Crystal	Space group	System	Functional	Remark	Result
Hg3Bi2S2Cl8	C2/m	-0.8% biaxial strain in the (100) plane	PET-MAD-S 1.6+D3(BJ) (machine-learned potential)	-	strain-induced change in total energy 0.502 meV/atom; average in-plane stress (tensile positive) -0.384 GPa
Co2NiAl3	P4/mmm, no. 123	-	r²SCAN	-	cell volume per atom 11.5 A^3/atom
MgMn2Hg2Te5	Cm, no. 8	without spin polarization	AM05	doubtful: it includes the strain energy of another functional's geometry	total energy relative to the ferromagnetically initialized calculation 1746 meV per Mn atom
Cu2HgSiO4	Pmn21, no. 31	uniaxial strain ∥ [010]: -0.75%	BEEF-vdW	-	strain-induced change in total energy 0.163 meV/atom; σ (uniaxial, tension positive) -0.394 GPa
InGa4Al2P7	R3m, no. 160	-	LDA	doubtful: it includes the strain energy of another functional's geometry	ΔHf -0.41 eV per atom
Ca3SeTe2	P-3m1	-	SevenNet-0 (machine-learned potential)	-	bulk modulus K 42 GPa
In2Al5GaTe4S4	Cm, no. 8	(100)-plane biaxial strain: +3.6%	B3LYP	-	theoretical lowest direct band-gap energy E_dir 1.316 eV
Mn3Cr5	Im-3m, no. 229	-	r²SCAN	-	N(E) within ~0.2 eV of EF 1.304 states/eV per atom